Formula; Space group; System; Theory; Result
O1-nickel dioxide; P-3m1; uniaxial strain ε = +1.5% along [1-100]; optPBE-vdW; calculated direct gap Eg,dir 0.969 eV
RbAlSi; P63/mmc; lattice parameters set to KAlSi values; revPBE0; calculated direct gap Eg,dir 1.741 eV
strontium orthosilicate; I4/mmm; -; RS-DDH; calculated direct gap Eg,dir 7.080 eV
MgHgSn2As3P; P1; +2.25% biaxial strain parallel to (001), zero out-of-plane strain; PBEsol0+SOC; "calculated direct gap Eg,dir 1.013 eV; strain energy per atom 11.13 meV per atom; mean in-plane stress (negative in compression) 2.846 GPa"
ScSbO4; Cmmm; uniaxial strain ε = +1.6% along [010]; hybrid DFT (HSE06); calculated direct gap Eg,dir 3.407 eV
SnSi7; Cm; (001)-plane biaxial strain: -0.8%; evGW0@r2SCAN; calculated direct gap Eg,dir 1.131 eV
GaAl2BAs4; Amm2; lattice parameters set to GaAl2BP4 values; hybrid DFT (HSE06); calculated direct gap Eg,dir 1.218 eV
MgTl2Se4; R-3m; on the lattice of MgIn2Se4; M06-SX; calculated direct gap Eg,dir 1.037 eV
AlB5P5As; Pm; +2% strain along the [010] axis, no transverse cell relaxation; rMS-RPBEl; calculated direct gap Eg,dir 0.402 eV
Zn8SeTe7; P3m1; -; GLLB-SC; calculated direct gap Eg,dir 1.300 eV
Ag2PtF6; R-3; -; WC; calculated direct gap Eg,dir 2.222 eV
InGaAl3N5; R3m; -; DFT (PBEsol); calculated direct gap Eg,dir 1.249 eV